Calculated properties

With DFT-r2SCAN, we obtain for RbBe2F5 (C2) (+4.5% shear strain between [001] and [010]) a calculated minimum direct band gap of 8.221 eV.
Calculations on rhombohedral F6 I1 Rb1 (R-3) (on the lattice of CsIF6) with DFT-r2SCAN yield a calculated minimum direct band gap of 4.449 eV.